- BaSrZr₂O₆ in R3m, #160: DFT-PBEsol (remark: doubtful) electron band mass 0.58 mₑ
- CoMoS₂Se₂, ultrathin sheet, +3% uniaxial strain in its plane, at right angles to a shortest lattice vector, other dimensions held: DFT-PBE vacuum work function 4.92 eV
- PbZrO2Se in P4/mmm: MACE-MPA-0 (machine-learned potential) formation energy -1.92 eV/atom
- In₂AlSb₃ in P3m1, #156: DFT (r2SCAN) computed E_gap 0.48 eV